Computed values

compound  space group  case  theory  remark  ε∞  observed
antifluorite Mg₂Ge  Fm3̄m  -  HSE06  -  13.5  electronic permittivity 13.9
francisite (BiCu₃O₂(SeO₃)₂Cl)  -  -  revPBE+D3  -  6.56  -
rock-salt KI  -  -  r2SCAN+D3  -  2.77  electronic permittivity 2.69 (NaCl type)
BaTm2CuO5  Pnma  on the r2SCAN+rVV10 structure  HSE06  on the structure from r²SCAN+rVV10  4.20  -
Al2Mo3O12  P21/c  -  HSE06  -  2.89  -
zinc-blende GaP  -  -  revPBE+D3  -  10.1  electronic permittivity 9.11 (cubic)
weissbergite (TlSbS₂)  P1̄  -  HSEsol  -  8.97  electronic permittivity 10.732 (300 K, refractive index dispersion)
gamma-CuI  F-43m  -  LDA  -  6.80  electronic permittivity 5.5 (optical dielectric constant)
Ba3NiTa2O9  P-3m1  -  PBE+U  -  4.83  -
scheelite-type NaIO4  I41/a  -  r2SCAN  -  2.99  -
rock-salt LiCl  Fm3̄m  -  BLYP  -  2.84  electronic permittivity 2.79
montebrasite (LiAl(PO₄)(OH))  -  -  PBEsol  -  2.80  -